formula & symmetry & functional & result \\
\hline
Hg$_{4}$Nb$_{3}$S$_{6}$ & P$\bar{6}$2m, hexagonal & r2SCAN+rVV10 & width of the hyperbolic range of photon energy 0.00 eV; chroma C* 13; lightness L* 65; redness a* 10; yellowness b* -9; least plasma energy over polarisations 1.89 eV \\
Na$_{2}$Li$_{2}$HfTe$_{4}$ & C2/m, monoclinic & r2SCAN & volume 28 Å³/atom \\